Relaxed structures from a DFT study of HCOO adsorbed on Ir(211) precovered with 1.6 (Cp) per nm²

They can include metastable forms and reference structures, such as a clean host or a free molecule. Learned potentials proposed many of the starting structures, and made any amorphous part.

A slab (C16H16Ir120O2), relaxed in rev-vdW-DF2 with the first 60 atoms held:
154
Lattice="13.643 0 0 -2.7286 13.3674 0 0 0 25" pbc="T T F"
Ir 6.822 0 6
Ir -0.273 1.337 6
Ir 6.276 2.674 6
Ir -0.819 4.01 6
Ir 5.73 5.347 6
Ir -1.364 6.684 6
Ir 5.184 8.02 6
Ir -1.91 9.357 6
Ir 4.639 10.694 6
Ir -2.456 12.031 6
Ir 2.183 0.446 6.788
Ir 8.732 1.782 6.788
Ir 1.637 3.119 6.788
Ir 8.186 4.456 6.788
Ir 1.091 5.792 6.788
Ir 7.64 7.129 6.788
Ir 0.546 8.466 6.788
Ir 7.094 9.803 6.788
Ir 0 11.139 6.788
Ir 6.549 12.476 6.788
Ir 11.187 0.891 7.575
Ir 4.093 2.228 7.575
Ir 10.642 3.565 7.575
Ir 3.547 4.901 7.575
Ir 10.096 6.238 7.575
Ir 3.002 7.575 7.575
Ir 9.55 8.912 7.575
Ir 2.456 10.248 7.575
Ir 9.004 11.585 7.575
Ir 1.91 12.922 7.575
Ir 0 0 8.363
Ir 6.549 1.337 8.363
Ir -0.546 2.674 8.363
Ir 6.003 4.01 8.363
Ir -1.091 5.347 8.363
Ir 5.457 6.684 8.363
Ir -1.637 8.02 8.363
Ir 4.912 9.357 8.363
Ir -2.183 10.694 8.363
Ir 4.366 12.031 8.363
Ir 9.004 0.446 9.151
Ir 1.91 1.782 9.151
Ir 8.459 3.119 9.151
Ir 1.364 4.456 9.151
Ir 7.913 5.792 9.151
Ir 0.819 7.129 9.151
Ir 7.367 8.466 9.151
Ir 0.273 9.803 9.151
Ir 6.822 11.139 9.151
Ir -0.273 12.476 9.151
Ir 4.366 0.891 9.938
Ir 10.914 2.228 9.938
Ir 3.82 3.565 9.938
Ir 10.369 4.901 9.938
Ir 3.274 6.238 9.938
Ir 9.823 7.575 9.938
Ir 2.729 8.912 9.938
Ir 9.277 10.248 9.938
Ir 2.183 11.585 9.938
Ir 8.732 12.922 9.938
Ir 13.345 1.333 10.718
Ir 6.246 2.667 10.715
Ir 12.796 3.999 10.716
Ir 5.702 5.343 10.716
Ir 12.253 6.685 10.721
Ir 5.159 8.021 10.726
Ir 11.711 9.357 10.722
Ir 4.617 10.69 10.728
Ir 11.161 12.021 10.732
Ir 4.069 13.357 10.724
Ir 1.604 3.113 11.45
Ir 2.16 0.43 11.45
Ir 8.703 1.77 11.455
Ir 8.158 4.453 11.454
Ir 1.062 5.794 11.459
Ir 7.615 7.133 11.461
Ir 0.523 8.475 11.476
Ir 7.076 9.807 11.477
Ir -0.019 11.123 11.476
Ir 6.531 12.459 11.475
Ir 11.199 0.877 12.277
Ir 4.089 2.246 12.282
Ir 10.634 3.592 12.288
Ir 3.543 4.907 12.294
Ir 10.101 6.243 12.275
Ir 3.015 7.573 12.31
Ir 9.56 8.913 12.323
Ir 2.461 10.24 12.284
Ir 9.007 11.577 12.287
Ir 1.923 12.91 12.281
Ir 0 0.005 13.129
Ir 6.536 1.334 13.13
Ir 6.004 4.004 13.129
Ir -1.083 5.337 13.099
Ir 5.465 6.68 13.132
Ir -1.632 8.027 13.11
Ir 4.919 9.36 13.128
Ir -2.18 10.698 13.137
Ir 4.369 12.026 13.127
Ir 13.096 2.671 13.152
Ir 8.957 0.471 13.757
Ir 1.878 1.778 13.773
Ir 8.433 3.112 13.77
Ir 1.33 4.438 13.769
Ir 7.867 5.768 13.752
Ir 0.798 7.097 13.756
Ir 7.341 8.433 13.766
Ir -0.313 12.503 13.759
Ir 0.215 9.796 13.91
Ir 6.758 11.134 13.906
Ir 4.261 0.887 14.493
Ir 10.81 2.201 14.487
Ir 3.756 3.523 14.539
Ir 3.205 6.207 14.533
Ir 2.652 8.879 14.547
Ir 10.335 4.846 14.633
Ir 9.776 7.524 14.566
Ir 9.189 10.218 14.564
Ir 2.093 11.612 14.56
Ir 8.637 12.948 14.557
C 0.435 9.83 16.095
C 6.941 11.198 16.085
H -0.956 5.846 16.192
C 11.604 5.912 16.288
C 10.86 7.19 16.377
C 1.531 8.844 16.378
C 8.025 10.205 16.376
C 1.059 11.164 16.392
C 7.576 12.526 16.381
H -0.564 9.632 16.504
H 5.937 11.002 16.482
O 3.856 3.801 16.606
C 9.417 5.348 16.637
O 3.353 6.023 16.604
C 9.468 6.836 16.59
C 2.76 9.548 16.645
H 9.716 0.007 16.732
C 10.759 4.834 16.724
H 1.33 7.829 16.726
H 11.342 8.104 16.73
H 7.784 9.2 16.721
C 9.259 10.895 16.659
C 2.466 10.992 16.653
C 8.978 12.342 16.658
H 0.467 12.004 16.755
H 8.525 4.788 16.914
H 11.08 3.869 17.113
H 3.627 9.112 17.143
C 3.626 4.915 17.162
H 8.749 7.436 17.15
H 10.112 10.467 17.187
H 3.099 11.722 17.159
H 9.619 13.066 17.162
H 3.672 4.927 18.266

A slab (C16H16Ir120O2), relaxed in rev-vdW-DF2 with the first 60 atoms held:
154
Lattice="13.643 0 0 -2.7286 13.3674 0 0 0 25" pbc="T T F"
Ir 6.822 0 6
Ir -0.273 1.337 6
Ir 6.276 2.674 6
Ir -0.819 4.01 6
Ir 5.73 5.347 6
Ir -1.364 6.684 6
Ir 5.184 8.02 6
Ir -1.91 9.357 6
Ir 4.639 10.694 6
Ir -2.456 12.031 6
Ir 2.183 0.446 6.788
Ir 8.732 1.782 6.788
Ir 1.637 3.119 6.788
Ir 8.186 4.456 6.788
Ir 1.091 5.792 6.788
Ir 7.64 7.129 6.788
Ir 0.546 8.466 6.788
Ir 7.094 9.803 6.788
Ir 0 11.139 6.788
Ir 6.549 12.476 6.788
Ir 11.187 0.891 7.575
Ir 4.093 2.228 7.575
Ir 10.642 3.565 7.575
Ir 3.547 4.901 7.575
Ir 10.096 6.238 7.575
Ir 3.002 7.575 7.575
Ir 9.55 8.912 7.575
Ir 2.456 10.248 7.575
Ir 9.004 11.585 7.575
Ir 1.91 12.922 7.575
Ir 0 0 8.363
Ir 6.549 1.337 8.363
Ir -0.546 2.674 8.363
Ir 6.003 4.01 8.363
Ir -1.091 5.347 8.363
Ir 5.457 6.684 8.363
Ir -1.637 8.02 8.363
Ir 4.912 9.357 8.363
Ir -2.183 10.694 8.363
Ir 4.366 12.031 8.363
Ir 9.004 0.446 9.151
Ir 1.91 1.782 9.151
Ir 8.459 3.119 9.151
Ir 1.364 4.456 9.151
Ir 7.913 5.792 9.151
Ir 0.819 7.129 9.151
Ir 7.367 8.466 9.151
Ir 0.273 9.803 9.151
Ir 6.822 11.139 9.151
Ir -0.273 12.476 9.151
Ir 4.366 0.891 9.938
Ir 10.914 2.228 9.938
Ir 3.82 3.565 9.938
Ir 10.369 4.901 9.938
Ir 3.274 6.238 9.938
Ir 9.823 7.575 9.938
Ir 2.729 8.912 9.938
Ir 9.277 10.248 9.938
Ir 2.183 11.585 9.938
Ir 8.732 12.922 9.938
Ir 13.342 1.332 10.723
Ir 6.25 2.658 10.721
Ir 12.799 4.006 10.721
Ir 5.703 5.347 10.714
Ir 12.252 6.68 10.723
Ir 5.157 8.019 10.718
Ir 11.709 9.354 10.719
Ir 4.612 10.691 10.733
Ir 11.162 12.022 10.723
Ir 4.072 13.362 10.723
Ir 1.616 3.116 11.449
Ir 7.613 7.128 11.448
Ir 2.163 0.437 11.452
Ir 8.703 1.763 11.477
Ir 8.158 4.443 11.457
Ir 1.065 5.794 11.459
Ir 0.52 8.469 11.485
Ir 7.07 9.806 11.453
Ir -0.026 11.123 11.481
Ir 6.524 12.481 11.475
Ir 11.187 0.882 12.279
Ir 4.086 2.258 12.294
Ir 10.652 3.55 12.275
Ir 3.549 4.906 12.273
Ir 10.099 6.257 12.284
Ir 3.007 7.576 12.316
Ir 9.548 8.917 12.3
Ir 2.458 10.239 12.284
Ir 9.014 11.585 12.314
Ir 1.924 12.906 12.281
Ir -0.001 0.006 13.124
Ir 6.542 1.329 13.144
Ir -0.543 2.662 13.135
Ir 6.005 4.014 13.094
Ir 12.55 5.335 13.146
Ir 5.464 6.692 13.113
Ir -1.637 8.02 13.118
Ir 4.916 9.351 13.144
Ir -2.181 10.696 13.121
Ir 4.371 12.025 13.132
Ir 1.886 1.776 13.772
Ir 8.418 3.143 13.759
Ir 1.312 4.431 13.752
Ir 7.892 5.79 13.772
Ir 0.789 7.092 13.765
Ir 7.332 8.447 13.771
Ir 6.795 11.103 13.758
Ir -0.315 12.504 13.758
Ir 8.941 0.441 13.903
Ir 0.213 9.799 13.9
Ir 4.263 0.865 14.493
Ir 10.267 4.894 14.492
Ir 9.758 7.533 14.544
Ir 9.206 10.22 14.537
Ir 8.649 12.89 14.544
Ir 10.82 2.253 14.557
Ir 3.786 3.513 14.635
Ir 3.231 6.188 14.558
Ir 2.638 8.879 14.558
Ir 2.089 11.61 14.561
C 9.151 0.466 16.09
C 0.384 9.857 16.08
H 6.141 4.494 16.19
C 5.059 4.569 16.283
C 9.776 1.798 16.387
C 4.334 5.857 16.363
C 1.463 8.858 16.366
C 1.024 11.18 16.383
C 7.517 12.847 16.372
H 8.148 0.262 16.485
H -0.621 9.662 16.475
C 11.475 0.181 16.644
C 2.866 4.039 16.641
C 2.937 5.526 16.589
O 9.874 7.818 16.611
O 9.377 10.041 16.605
C 11.182 1.625 16.651
H 9.185 2.64 16.748
C 4.2 3.505 16.727
H 4.836 6.771 16.686
H 1.216 7.851 16.701
C 2.7 9.54 16.656
C 2.424 10.989 16.661
H 7.312 11.83 16.71
H 0.439 12.03 16.736
H 1.966 3.493 16.918
H 4.506 2.538 17.122
H 9.615 13.113 17.139
H 11.818 2.353 17.156
H 2.233 6.137 17.155
C 9.65 8.934 17.166
H 3.551 9.105 17.182
H 3.064 11.706 17.176
H 9.706 8.951 18.269

A slab (C16H16Ir120O2), relaxed in rev-vdW-DF2 with the first 60 atoms held:
154
Lattice="13.643 0 0 -2.7286 13.3674 0 0 0 25" pbc="T T F"
Ir 6.822 0 6
Ir -0.273 1.337 6
Ir 6.276 2.674 6
Ir -0.819 4.01 6
Ir 5.73 5.347 6
Ir -1.364 6.684 6
Ir 5.184 8.02 6
Ir -1.91 9.357 6
Ir 4.639 10.694 6
Ir -2.456 12.031 6
Ir 2.183 0.446 6.788
Ir 8.732 1.782 6.788
Ir 1.637 3.119 6.788
Ir 8.186 4.456 6.788
Ir 1.091 5.792 6.788
Ir 7.64 7.129 6.788
Ir 0.546 8.466 6.788
Ir 7.094 9.803 6.788
Ir 0 11.139 6.788
Ir 6.549 12.476 6.788
Ir 11.187 0.891 7.575
Ir 4.093 2.228 7.575
Ir 10.642 3.565 7.575
Ir 3.547 4.901 7.575
Ir 10.096 6.238 7.575
Ir 3.002 7.575 7.575
Ir 9.55 8.912 7.575
Ir 2.456 10.248 7.575
Ir 9.004 11.585 7.575
Ir 1.91 12.922 7.575
Ir 0 0 8.363
Ir 6.549 1.337 8.363
Ir -0.546 2.674 8.363
Ir 6.003 4.01 8.363
Ir -1.091 5.347 8.363
Ir 5.457 6.684 8.363
Ir -1.637 8.02 8.363
Ir 4.912 9.357 8.363
Ir -2.183 10.694 8.363
Ir 4.366 12.031 8.363
Ir 9.004 0.446 9.151
Ir 1.91 1.782 9.151
Ir 8.459 3.119 9.151
Ir 1.364 4.456 9.151
Ir 7.913 5.792 9.151
Ir 0.819 7.129 9.151
Ir 7.367 8.466 9.151
Ir 0.273 9.803 9.151
Ir 6.822 11.139 9.151
Ir -0.273 12.476 9.151
Ir 4.366 0.891 9.938
Ir 10.914 2.228 9.938
Ir 3.82 3.565 9.938
Ir 10.369 4.901 9.938
Ir 3.274 6.238 9.938
Ir 9.823 7.575 9.938
Ir 2.729 8.912 9.938
Ir 9.277 10.248 9.938
Ir 2.183 11.585 9.938
Ir 8.732 12.922 9.938
Ir 13.339 1.333 10.716
Ir 6.245 2.679 10.721
Ir 12.798 4.011 10.724
Ir 5.709 5.346 10.723
Ir 12.258 6.68 10.727
Ir 5.159 8.013 10.731
Ir 11.709 9.347 10.726
Ir 4.613 10.685 10.717
Ir 11.159 12.026 10.716
Ir 4.067 13.358 10.716
Ir 6.521 12.466 11.449
Ir 2.154 0.438 11.454
Ir 8.699 1.785 11.457
Ir 1.609 3.12 11.455
Ir 8.155 4.463 11.478
Ir 1.069 5.801 11.474
Ir 7.623 7.114 11.475
Ir 0.532 8.454 11.478
Ir 7.074 9.789 11.452
Ir -0.025 11.125 11.461
Ir 11.192 0.874 12.28
Ir 4.099 2.198 12.29
Ir 10.65 3.582 12.279
Ir 3.555 4.921 12.281
Ir 10.097 6.248 12.283
Ir 3.001 7.584 12.287
Ir 9.56 8.918 12.315
Ir 2.462 10.25 12.319
Ir 9.001 11.577 12.296
Ir 1.914 12.918 12.272
Ir -0.002 0.007 13.129
Ir 6.552 1.334 13.093
Ir 13.085 2.674 13.133
Ir 5.994 4.015 13.147
Ir -1.091 5.352 13.128
Ir 5.462 6.69 13.131
Ir -1.629 8.02 13.127
Ir 4.915 9.365 13.143
Ir -2.177 10.7 13.13
Ir 4.375 12.025 13.113
Ir 8.983 0.438 13.77
Ir 1.882 1.78 13.772
Ir 8.433 3.082 13.759
Ir 1.332 4.415 13.757
Ir 7.328 8.491 13.758
Ir 0.236 9.825 13.766
Ir 6.782 11.142 13.77
Ir -0.326 12.483 13.752
Ir 7.855 5.774 13.904
Ir 0.759 7.109 13.906
Ir 10.817 2.193 14.492
Ir 3.712 3.549 14.49
Ir 9.736 7.574 14.547
Ir 9.205 10.25 14.534
Ir 8.655 12.936 14.541
Ir 4.316 0.928 14.633
Ir 10.293 4.843 14.561
Ir 3.199 6.178 14.562
Ir 2.636 8.905 14.559
Ir 2.12 11.615 14.56
C 8.057 5.833 16.091
C 0.95 7.128 16.085
H 6.888 0.916 16.177
C 5.915 0.439 16.279
C 9.156 4.854 16.389
C 2.056 6.16 16.386
C 8.674 7.171 16.374
C 1.554 8.469 16.37
C 3 12.34 16.368
H 7.054 5.626 16.486
H -0.051 6.914 16.481
C 3.683 0.107 16.64
C 10.08 7.01 16.647
O 9.287 10.48 16.603
C 1.581 12.123 16.59
O 8.869 12.719 16.607
C 4.719 1.103 16.719
H 1.85 5.15 16.742
C 10.38 5.567 16.654
C 3.272 6.883 16.661
H 8.086 8.025 16.711
C 2.959 8.324 16.657
H 0.935 9.3 16.709
H 3.808 11.685 16.701
H 8.944 3.849 16.753
H 2.645 0.275 16.925
H 4.64 2.117 17.11
H 10.703 7.753 17.149
H 11.248 5.146 17.163
H 4.142 6.473 17.174
H 3.575 9.057 17.18
H 1.154 11.291 17.151
C 9.104 11.606 17.162
H 9.162 11.613 18.265

A slab (C16H16Ir120O2), relaxed in rev-vdW-DF2 with the first 60 atoms held:
154
Lattice="13.643 0 0 -2.7286 13.3674 0 0 0 25" pbc="T T F"
Ir 6.822 0 6
Ir -0.273 1.337 6
Ir 6.276 2.674 6
Ir -0.819 4.01 6
Ir 5.73 5.347 6
Ir -1.364 6.684 6
Ir 5.184 8.02 6
Ir -1.91 9.357 6
Ir 4.639 10.694 6
Ir -2.456 12.031 6
Ir 2.183 0.446 6.788
Ir 8.732 1.782 6.788
Ir 1.637 3.119 6.788
Ir 8.186 4.456 6.788
Ir 1.091 5.792 6.788
Ir 7.64 7.129 6.788
Ir 0.546 8.466 6.788
Ir 7.094 9.803 6.788
Ir 0 11.139 6.788
Ir 6.549 12.476 6.788
Ir 11.187 0.891 7.575
Ir 4.093 2.228 7.575
Ir 10.642 3.565 7.575
Ir 3.547 4.901 7.575
Ir 10.096 6.238 7.575
Ir 3.002 7.575 7.575
Ir 9.55 8.912 7.575
Ir 2.456 10.248 7.575
Ir 9.004 11.585 7.575
Ir 1.91 12.922 7.575
Ir 0 0 8.363
Ir 6.549 1.337 8.363
Ir -0.546 2.674 8.363
Ir 6.003 4.01 8.363
Ir -1.091 5.347 8.363
Ir 5.457 6.684 8.363
Ir -1.637 8.02 8.363
Ir 4.912 9.357 8.363
Ir -2.183 10.694 8.363
Ir 4.366 12.031 8.363
Ir 9.004 0.446 9.151
Ir 1.91 1.782 9.151
Ir 8.459 3.119 9.151
Ir 1.364 4.456 9.151
Ir 7.913 5.792 9.151
Ir 0.819 7.129 9.151
Ir 7.367 8.466 9.151
Ir 0.273 9.803 9.151
Ir 6.822 11.139 9.151
Ir -0.273 12.476 9.151
Ir 4.366 0.891 9.938
Ir 10.914 2.228 9.938
Ir 3.82 3.565 9.938
Ir 10.369 4.901 9.938
Ir 3.274 6.238 9.938
Ir 9.823 7.575 9.938
Ir 2.729 8.912 9.938
Ir 9.277 10.248 9.938
Ir 2.183 11.585 9.938
Ir 8.732 12.922 9.938
Ir 13.339 1.333 10.716
Ir 6.245 2.678 10.722
Ir 12.798 4.011 10.724
Ir 5.709 5.346 10.723
Ir 12.258 6.68 10.727
Ir 5.159 8.013 10.731
Ir 11.709 9.347 10.725
Ir 4.613 10.685 10.717
Ir 11.159 12.025 10.716
Ir 4.067 13.358 10.716
Ir 6.521 12.466 11.449
Ir 2.154 0.438 11.454
Ir 8.698 1.785 11.457
Ir 1.609 3.12 11.455
Ir 8.154 4.463 11.478
Ir 1.07 5.8 11.474
Ir 7.623 7.114 11.475
Ir 0.532 8.454 11.478
Ir 7.074 9.789 11.452
Ir -0.025 11.124 11.461
Ir 11.192 0.873 12.28
Ir 4.099 2.198 12.291
Ir 10.65 3.582 12.279
Ir 3.555 4.921 12.281
Ir 10.097 6.248 12.283
Ir 3.001 7.584 12.287
Ir 9.56 8.918 12.314
Ir 2.462 10.25 12.319
Ir 9.001 11.577 12.296
Ir 1.914 12.918 12.271
Ir -0.001 0.007 13.129
Ir 6.551 1.334 13.094
Ir 13.084 2.674 13.132
Ir 5.994 4.015 13.147
Ir -1.092 5.351 13.128
Ir 5.461 6.69 13.131
Ir -1.629 8.02 13.126
Ir 4.915 9.364 13.143
Ir -2.177 10.7 13.13
Ir 4.375 12.026 13.113
Ir 8.982 0.439 13.77
Ir 1.881 1.78 13.771
Ir 8.433 3.082 13.759
Ir 1.332 4.415 13.757
Ir 7.328 8.491 13.758
Ir 0.236 9.825 13.766
Ir 6.781 11.142 13.771
Ir -0.326 12.482 13.751
Ir 7.855 5.773 13.904
Ir 0.758 7.109 13.904
Ir 10.817 2.193 14.492
Ir 3.711 3.548 14.49
Ir 9.736 7.574 14.547
Ir 9.205 10.25 14.534
Ir 8.656 12.936 14.54
Ir 4.31 0.926 14.634
Ir 10.293 4.843 14.56
Ir 3.198 6.177 14.563
Ir 2.635 8.905 14.56
Ir 2.124 11.615 14.559
C 8.057 5.832 16.09
C 0.944 7.125 16.081
H 6.852 0.963 16.193
C 5.888 0.465 16.284
C 9.157 4.854 16.389
C 2.051 6.157 16.384
C 8.673 7.171 16.373
C 1.546 8.466 16.368
C 3.004 12.361 16.364
H 7.054 5.625 16.485
H -0.057 6.909 16.476
C 3.664 0.081 16.639
C 10.079 7.011 16.647
O 9.284 10.479 16.603
C 1.591 12.112 16.589
O 8.866 12.719 16.607
C 4.676 1.1 16.728
H 1.845 5.147 16.74
C 10.38 5.568 16.654
C 3.265 6.882 16.662
H 8.084 8.025 16.709
C 2.951 8.323 16.658
H 0.924 9.296 16.703
H 3.827 11.721 16.689
H 8.945 3.849 16.753
H 2.62 0.226 16.913
H 4.572 2.108 17.123
H 10.701 7.754 17.149
H 11.249 5.148 17.163
H 4.135 6.473 17.177
H 3.564 9.056 17.183
H 1.187 11.272 17.155
C 9.1 11.605 17.162
H 9.155 11.613 18.265
